{"formula": "gaseous tBuBr", "case": "name: tert-butyl bromide", "xc": "G0W0@ωB97X-D3(BJ)//ωB97X-D3(BJ)", "remark": "not checked against measurements", "binding energy of occupied level 9 counted down from the HOMO, degenerate levels counted once [eV]": 22.8, "binding energy of occupied level 10 counted down from the HOMO, degenerate levels counted once [eV]": 23.5, "binding energy of occupied level 11 counted down from the HOMO, degenerate levels counted once [eV]": 26.5}